Calculated properties

RPBE//r2SCAN+rVV10 predicts that the reaction I(g) → I(surface) on I-covered Cu(100) at a coverage of 1.0 I atoms/nm², starting from the clean surface (1.01 nm² supercell) (remark: r2SCAN+rVV10 missed its lab check) has a mean reaction energy (from zero up to this coverage) of -2.37 eV.
r2SCAN ΔSCF on HSE06 geometries gives an O atom (bonded to 1 Zn at 1.89 Å, 1 Mg at 1.98 Å and 1 In at 2.05 Å; bonded to the added Mg; 2.1 Å into the amorphous InGaZnO4 from the interface) at Mg on Ga's site with added H (charge 0; 4.3 Å into the amorphous InGaZnO4 from the interface) in a stack of amorphous InGaZnO₄ capped with amorphous SiO₂ (model no. 2) (remark: atoms' shifts narrowly missed their lab check; one small model of the interface) a core-level O 1s binding-energy shift (relative to the same atom without the defect) of -0.83 eV.
ωB97X-D3(BJ) gives the gas-phase protolysis Pt(MeCp)(CH3)3 + HI → Pt(MeCp)(CH3)2I + CH4 a Pt-C distance (reacting bond in the first reactant) of 2.05 Å, a Pt-C Mayer bond order (reacting bond in the first reactant) of 0.95, a Hirshfeld charge on the Pt in the first reactant of 0.49 e, a H-I distance (reacting bond in the second reactant) of 1.61 Å and a H-I Mayer bond order (reacting bond in the second reactant) of 0.99.
RPBE//rev-vdW-DF2 gives the reaction NiCp(NO)(g) + SiH2Cl2(g) → NiSi(s) + 2/3 CpH(g) + 1/3 C2H2(g) + CO(g) + 1/6 H2(g) + 1/2 N2(g) + 2 HCl(g) (remark: this method missed its lab check, putting depositions too far uphill) an electronic reaction energy of 0.26 eV, a reaction free energy with each gas at 1 bar (200 °C) of -1.72 eV, a reaction free energy with each gas at 1 bar (300 °C) of -2.09 eV and a reaction free energy with each gas at 1 bar (400 °C) of -2.47 eV.
HSE06 on r2SCAN geometries gives an O atom (bonded to 3 In; 3.19 Å from the defect) at an O vacancy holding one H (charge -1; as H on metal; the missing O was bonded to 2 In and 1 Ga; nearest metals In at 1.9 Å, In at 2.5 Å, Ga at 3.1 Å, Ga at 3.7 Å and Ga at 3.8 Å) in amorphous InGaZnO₄ (a-InGaZnO₄) (remark: such values missed their lab check; a learned potential made the glass; it may ionize in a larger cell; metals trap two of the electrons, and in HSE06 such forms are almost never as stable as charge +1; the sign means little, as η is near 1) a quadrupole coupling C_Q of ¹⁷O of 5.35 MHz.
ωB97M-V//r2SCAN+rVV10 predicts that the reaction Al* + 3 F* + Zn(C2H5)2(g) → Al vacancy + AlF2(C2H5)(g) + ZnF(C2H5)(g) at a top Al atom (originally bonded to 3 O and 3 F) on fluorinated α-Al₂O₃(0001) with 15.3×10¹⁴ F/cm² (1.37 nm² supercell) (remark: r2SCAN+rVV10 missed its lab check on which materials etch) has an overall reaction energy per atom removed of 5.20 eV.
optB88-vdW//r2SCAN+rVV10 predicts that the reaction RuCp2 → Ru(C5H5)* + C5H5* (RuCp2 = bis(cyclopentadienyl)ruthenium) on amorphous TiO₂ surface with an OH density of 4.1 nm⁻² (surface cell area 1.46 nm²) (remark: not checked against measurements; one patch of a glass that a learned potential made; the product is barely a minimum) has a reaction energy (from the separated reactants to the adsorbed products) of 1.08 eV.
HISS predicts that a Feᵢ center in 4H-SiC (net spin moment: 2 μB for charge +2, 3 μB for charge +1, metastable defect configuration for charge +2) (remark: a lower electronic state was found; this method missed its lab check) has a transition level above valence band (+2/+1) of 0.50 eV and a transition level below conduction band (+2/+1) of 3.18 eV.